DFT results

perovskite BaTiO3 with 1 Al and 1 Ta both substituting for Ti per 8 formula units, lowest-energy configuration found, relaxed to zero stress, space group Cm | HSE06 on r2SCAN+rVV10 geometries (remark: not checked against measurements) | calculated bandgap: 3.45 eV
w-AlN:Lu with Lu at 33.3% of cation sites, unstressed, disorder represented by a single Al32Lu16N48 quasirandom cell | HSE06 on r2SCAN+rVV10 geometries (remark: this method missed its lab check) | calculated bandgap (counting any defect levels): 4.29 eV
rutile-type TiO2 with 1 Lu on the Ti sublattice and 1 F on the O sublattice per 8-formula-unit cell, stress-free orthorhombic cell (Imm2), most stable ordering examined | DD-PBE0 on r2SCAN+rVV10 geometries (remark: not checked against measurements; 4f levels left out) | calculated bandgap: 3.49 eV
polar orthorhombic (Pca21) HfO2 with Al on 12.5% of the cation sites and Nb on 12.5% of the cation sites, stress-free, one quasi-random Hf24Al4Nb4O64 cell | HSE06 on r2SCAN+rVV10 geometries (remark: not checked against measurements) | calculated bandgap (counting any defect levels): 4.60 eV
layered hexagonal (held flat) GaN with B on 4.17% of the cation sites, clamped to the wurtzite phase's (0001) plane at -2% biaxial strain, one quasi-random Ga46B2N48 cell | HSE06 on r2SCAN+rVV10 geometries (remark: this method missed its lab check) | calculated bandgap (counting any defect levels): 3.38 eV
SrTiO3 (perovskite, 8 f.u. cell, 1 Y in place of Ti, 1 F in place of O), lowest-energy config. found, stress σ = 0, s.g. P1 | DD-PBE0 on r2SCAN+rVV10 geometries (remark: not checked against measurements) | calculated bandgap: 3.95 eV
ZrO2 (polar orthorhombic, No. 29) doped with Al and Ta on 6.25% and 6.25% of the cation sites respectively, σ = 0, Zr28Al2Ta2O64 SQS (one configuration), homogeneous P reversal through Pbcm, O anions traversing the metal planes | HSE06 on r2SCAN+rVV10 geometries | calculated bandgap (at the transition state): 5.14 eV
t-phase ZrO2 (space group P42/nmc) with 12.5 cation% Lu and 12.5 cation% Ta, unstressed, disorder represented by a single Zr24Lu4Ta4O64 quasirandom cell | HSE06 on r2SCAN+rVV10 geometries (remark: not checked against measurements) | calculated bandgap (counting any defect levels): 5.34 eV
FE-phase HfO2 (Pca21) with [La] = 6.25% of cation sites, compensating [V_O] = 1.56% of O sites and the dopants filling consecutive cation c-planes one by one, homogeneous switching via polar/spacer layer exchange, stress-free Hf30La2O63 cell | HSE06 on r2SCAN+rVV10 geometries | calculated bandgap (at the transition state): 5.10 eV
Zn and Hf co-doped wurtzite AlN (25% and 25% of cation sites, respectively), unstressed, disorder represented by a single Al24Zn12Hf12N48 quasirandom cell | HSE06 on r2SCAN+rVV10 geometries (remark: this method missed its lab check) | calculated bandgap (counting any defect levels): 2.93 eV
tetragonal (P42/nmc) Hf0.5Zr0.5O2 with Er on 6.25% of the cation sites and compensating vacancies on 1.56% of the O sites, clamped to the polar phase's (111) plane at 0% biaxial strain, in its own lowest orientation, one quasi-random Hf15Zr15Er2O63 cell | HSE06 on r2SCAN+rVV10 geometries (remark: not checked against measurements; 4f levels left out) | calculated bandgap (counting any defect levels): 5.80 eV
polar Pca2₁ phase of ZrO2 with 6.25 cat.% Si, film constrained in plane to the (111) net of the polar phase, biaxially strained by 0%, own lowest-energy orientation, alloy modeled by one Zr30Si2O64 SQS | HSE06 on r2SCAN+rVV10 geometries (remark: not checked against measurements) | calculated bandgap (counting any defect levels): 5.42 eV
pair of identically oriented InSe monolayers stacked as AbbA BccB, 1 GPa pressure applied perpendicular to the layers, first letter is the lowest site, anion sites in capitals | optB86b-vdW (remark: not checked against measurements) | calculated bandgap: 0.96 eV
zinc blende GaN doped with 41.7% Sc on the cation sites, unstressed, disorder represented by a single Ga28Sc20N48 quasirandom cell | HSE06 on r2SCAN+rVV10 geometries (remark: this method missed its lab check) | calculated bandgap (counting any defect levels): 3.88 eV
FE-phase HfO2 (Pca21) with [Y] = 6.25% of cation sites, compensating [V_O] = 1.56% of O sites and the dopants filling consecutive cation c-planes one by one, fully relaxed Hf30Y2O63 supercell | r2SCAN meta-GGA (remark: not checked against measurements) | calculated bandgap (counting any defect levels): 3.78 eV
Ti-doped m-Hf0.5Zr0.5O2 (P21/c), 6.25 cat% Ti, film constrained in plane to the (111) net of the polar phase, biaxially strained by +3%, own lowest-energy orientation, alloy modeled by one Hf15Zr15Ti2O64 SQS | r2SCAN meta-GGA (remark: not checked against measurements) | calculated bandgap (counting any defect levels): 3.52 eV